Simulation summary

SnBi (Fm-3m), +1% uniaxial strain along [110] by PBE (remark: doubtful: the k-mesh, or the interpolation on it, may be too coarse) -> near-Fermi-level density of states (DOS, window half-width ≈ 0.2 eV) 0.623 states/eV per atom, mean Fermi velocity ⟨v_F⟩ 12.51 10⁵ m/s
Ti₅TlS₈ (C2/m) by PBEsol -> average volume per atom 18 Å³ per atom
NiPd₂MoGe₂ (P-4m2), -0.8% biaxial strain in the (100) plane by MACE-MPA-0 (machine-learned potential) -> E_strain 0.679 meV atom⁻¹, average in-plane stress (tensile positive) -0.931 GPa
Hf4S7Se (R3m) by PBE -> formation energy per atom -1.5 eV atom⁻¹